DFT results

At the HSE06-D3//r2SCAN+rVV10 level, O₃ adsorbate on As–S-paired GaAs(100)-(2×2) (coverage 0.78 per nm², reacted: split into 3 × O (on As and Ga), 2 O-O bonds opened) (remark: not checked against measurements; other products may be lower) shows a reactive adsorption energy from the gas (negative if exothermic) of -7.35 eV.